DFT (PBEsol) run on ZrO2 in the tetragonal P42/nmc structure with Al replacing 6.25% of the cations and H replacing 3.12% of the anions, fully relaxed, single Zr30Al2O62H2 SQS (remark: the same calculation in r2SCAN+rVV10 missed its lab check) finished: relative energy with respect to the ferroelectric Pca2_1 phase = 0.5 meV per formula unit
DD-r2SCAN run on BN (F-43m, No. 216), N self-interstitial, spin-polarized, total moment 2 μB at charge state +1 and 1 μB at charge state 0 finished: transition level ε(+/0) measured from the VBM = 2.30 eV, donor ionization energy (+/0) = 4.38 eV
r2SCAN+rVV10 run on hydroxylated α-Al2O3(0001) slab carrying 15.3 bridging OH groups per square nanometre, reaction O-H* + TaF5 → O-TaF4* + HF (first ligand exchange), periodic cell with a 1.37 nm² cross section (remark: includes a rearrangement of the surface) finished: change in zero-point energy upon adsorption, before any reaction = 0.03 eV
DD-r2SCAN run on ZnO, complex formed by In on the Zn site and a vacancy on the O sublattice, spin state with total moment 0 μB for defect charge +3 and 1 μB for defect charge +2, metastable form of the defect at charge +2 (remark: one charge is never the lowest (negative U); the pair isn't bound at some charges; from an extrapolated curve; such values missed their lab check) finished: reorganisation energy λ for q = +2, starting at the q = +3 equilibrium geometry = 1.31 eV
r2SCAN+rVV10 run on otherwise hydrogen-terminated Ge(001) 2x1 surface, reaction F* + H* → HF(g) (recombinative desorption) at the two atoms of one dimer (Ge-F and Sn-H), 2.56 nm² slab cell finished: zero-point correction to the activation barrier = -0.07 eV, ΔE_ZPE of the reaction, with the products at infinite separation = 0.02 eV
r2SCAN+rVV10 run on amorphous SiO2 with 4.1 OH per nm², reaction O-H* + O-GeCl3* → (O)2GeCl2* + HCl (later ligand exchange; following O-H* + GeCl4 → O-GeCl3* + HCl; the grafted Ge is bonded to one O of the surface), 1.45 nm² cell (remark: one patch of a glass that a learned potential made) finished: transition-state interatomic distance of the H–Cl bond made in the reaction = 1.58 angstrom, transition-state interatomic distance of the Ge–O bond made in the reaction = 1.85 angstrom, TS bond length of the O–H bond that is cleaved = 1.18 angstrom, TS bond length of the Ge–Cl bond that is cleaved = 2.65 angstrom, lower limit of the transition-state imaginary frequency = 464 cm⁻¹
HSE06 on r2SCAN geometries run on amorphous InGaZnO4 of low density (5.24 g/cm³), O atom (bonded to 1 In and 2 Ga; to 1 In, 1 Ga and 1 Zn without the defect; 2.75 Å from the defect) at an O vacancy with one H 2.5 Å away (charge -1; as H on metal; the missing O was bonded to 1 In and 2 Zn; the metals nearest to the vacant site are Zn at 1.2 Å, In at 1.9 Å, Zn at 2.8 Å, Ga at 3.1 Å and Ga at 3.4 Å) (remark: such values missed their lab check; a learned potential made the glass; metals trap two of the electrons, and in HSE06 such forms are almost never as stable as charge +1) finished: ¹⁷O quadrupole coupling C_Q (eQV_zz/h) = 4.08 MHz
ωB97M-V//r2SCAN+rVV10 run on otherwise clean GaAs(110) under −3.0% in-plane strain, reaction H* + H* → H2(g) (recombinative desorption) at two bonded surface atoms (Ga-H and As-H), 1.27 nm² slab cell (remark: not checked against measurements) finished: ΔE_rxn (separated products) = 0.19 eV, reaction energy to the adsorbed products, before desorption = 0.08 eV, energy required to desorb the gaseous product = 0.11 eV
G0W0@ωB97X-D3(BJ)//ωB97X-D3(BJ) run on gaseous GeCpCl3, name: trichloro(cyclopentadienyl)germane finished: negative of the energy of occupied level 13 relative to vacuum, counted from the highest, degenerate levels grouped = 18.4 eV, negative of the energy of occupied level 14 relative to vacuum, counted from the highest, degenerate levels grouped = 18.9 eV
PBEsol on HSE06 geometries run on GaN, complex formed by F on the N site and P on the N site, charge +1, spin 1/2, about C1 symmetry, nucleus: Ga with 3 N at 1.91 to 1.94 Å, 2.96 Å from the atom with the most spin (remark: this charge is never the stable one) finished: nuclear quadrupole coupling constant (NQCC) of gallium-69 = 60.1 MHz, Voronoi spin population of the atom = 0.142 electrons
PBEsol ΔSCF on r2SCAN+rVV10 geometries run on bare Rh(111), C atom (bonded to 3 H and N; one of 4 alike) of intact adsorbed SiMe2(NMe2)2, coverage 1.01 per nm² (remark: not checked against measurements) finished: E_B(C 1s) + Φ(adsorbate-free surface) − E_B(C 1s, C bonded to 3 H and N in SiMe2(NMe2)2 gas) = -0.19 eV
rev-vdW-DF2 run on bare Pt(111), ordered monolayer of the carboxylic acid C19H38O2 (R-COOH → RCOO* + ½ H2, R = octadecyl), 3.75 molecules per nm², 1 per cell (remark: this kind of calculation missed its lab check; such tilts were far too large) finished: tilt angle of the tails relative to the surface normal = 50 degrees